Calculated properties

Q: What does r2SCAN+rVV10 with HSE06 band edges give for orthorhombic SrZnO2(001)/cubic MgAl2O4(111)?
A: The VBM of SrZnO2 relative to MgAl2O4 is 1.49 eV and the CBM of SrZnO2 relative to MgAl2O4 is -1.93 eV.